At the PBE+D3(BJ) level, Ga3Sb2As (space group Imm2) (remark: doubtful) shows a Debye temperature derived from elastic moduli of 274.1 K.
According to GFN1-xTB (tight binding), Si5Ge7 (space group C2) has a Debye temperature derived from elastic moduli of 357.6 K.
According to PBE, ordered Cd0.5Zn0.5 (space group P-6m2) has a Debye temperature derived from elastic moduli of 145.6 K.
According to r2SCAN, bcc Fe (space group Im-3m) (at 2 GPa) has a Debye temperature derived from elastic moduli of 423.5 K. Experimentally, Fe (Im-3m) at ambient pressure has a Debye temperature of 453 K (calorimetric, fit to whole heat capacity curve).
According to LDA, NiCuAl2 (space group P4/mmm) has a Debye temperature derived from elastic moduli of 502.4 K.
At the PET-MAD-S 1.6 (machine-learned potential) level, In2GaP3 (space group Imm2) shows a Debye temperature derived from elastic moduli of 326.4 K.
At the r2SCAN level, InGa2PAs2 (space group P3m1) shows a Debye temperature derived from elastic moduli of 327.0 K.
At the SevenNet-0 (machine-learned potential) level, GaAlNP (space group Pmm2) shows a Debye temperature derived from elastic moduli of 412.4 K.
According to MACE-MPA-0 (machine-learned potential), MnFePt (space group Fmm2) has a Debye temperature derived from elastic moduli of 330.0 K.
According to MACE-MPA-0 (machine-learned potential), In3Ga2AlAs6 (space group Cm) has a Debye temperature derived from elastic moduli of 246.3 K.
According to PET-MAD-S 1.6 (machine-learned potential), zincblende MgSe (space group F-43m) has a Debye temperature derived from elastic moduli of 259.8 K.
According to r2SCAN, 4H diamond (C) (space group P63/mmc) has a Debye temperature derived from elastic moduli of 2278 K. When C (diamond) is measured, the Debye temperature is 2230 K (mostly from low-temperature calorimetry).
At the PBEsol level, PbSi5N8 (space group R-3m) shows a Debye temperature derived from elastic moduli of 887.4 K.
According to PBEsol, TiTaRuAl (space group P4mm) has a Debye temperature derived from elastic moduli of 354.8 K.
According to LDA, ordered Sn0.5Ge0.25Si0.25 (space group P-4m2) has a Debye temperature derived from elastic moduli of 304.7 K.
At the GFN1-xTB (tight binding) level, ordered Sn0.1Si0.4Ge0.5 (space group I-4m2) shows a Debye temperature derived from elastic moduli of 331.0 K.